DFT results

K₂Na₃Ag₃Se₄ (Cm, no. 8) | DFT (PBE) | CBM effective mass 0.25 m0
MgGeO2 (Cmc21), -0.75% uniaxial strain along [010] | DFT-LDA | CBM effective mass 0.39 m0
HfGeSi₄N₈ (I-4, no. 82), +1.5% strain along the [001] axis, no transverse cell relaxation | DFT (PBEsol) | CBM effective mass 0.49 m0
PbSi₂C₃ (Imm2, no. 44), +0.8% uniaxial deformation along [010] | DFT (PBE) | CBM effective mass 0.30 m0